## Ag<sub>3</sub>InTiSe<sub>4</sub> [P-43m]
DFT (PBEsol) results
Poisson's ratio from the Hill-averaged bulk and shear moduli: 0.438